Computed values

Zn₃Te₂Cl₂ (I2₁3, No. 199)
functional: HSE06
electron effective mass m*: 0.20 m0

Ti₈ZnPt₃ (C2/m, No. 12)
functional: SOGGA
near-Fermi-level density of states (DOS, window half-width ≈ 0.4 eV): 0.757 states/eV per atom
E_mix (ref. Ti₂Pt and Ti₂Zn, both I4/mmm): 0.968 meV atom⁻¹

La3In2Ga (P-3m1)
functional: LDA
remark: doubtful: it includes the strain energy of another functional's geometry
enthalpy of formation: -0.49 eV atom⁻¹

InGaB₂As₄ (Amm2, No. 38)
functional: HSE06
calculated lowest direct band-gap energy E_dir: 0.748 eV

Pt₅AlGa (P4/mmm, No. 123)
functional: HSE06
remark: without LO-TO splitting
highest optical phonon frequency at Γ: 249 cm-1

Mg₃HgS₃Te (Pmm2, No. 25)
functional: PBEsol
Debye temperature derived from elastic moduli: 214.9 K

AuAg₂In (P4/mmm, No. 123)
functional: MS0
near-Fermi-level density of states (DOS, window half-width ≈ 0.2 eV): 0.271 states/eV per atom
mean Fermi speed: 12.56 10⁵ m/s

YTi₂N₃ (P3̄m1, No. 164), cell parameters taken from YHf₂N₃
functional: r2SCAN
near-Fermi-level density of states (DOS, window half-width ≈ 0.2 eV): 0.399 states/eV per atom

Ta₂W₃Mo₂ (R3̄m, No. 166)
functional: HISS
near-Fermi-level density of states (DOS, window half-width ≈ 0.2 eV): 0.279 states/eV per atom

LaPdNiZn (R3m)
functional: HSE06
calculated energy band gap: 0.00 eV

TiSTe (P6̄m2, No. 187), P = 6 GPa
functional: rVV10
atomic volume: 20.9 Å³ per atom

HfCuSi₂ (P4/nmm, No. 129), ε_biax = +2.4% in the (001) plane
functional: r2SCAN+SOC
atomic volume: 15.4 Å³ per atom